DFT-LDA gives the (001) face of MoV<sub>3</sub> (space group Cmcm) (8.6 Å film) a theoretical E<sub>g</sub> of 0.0 eV.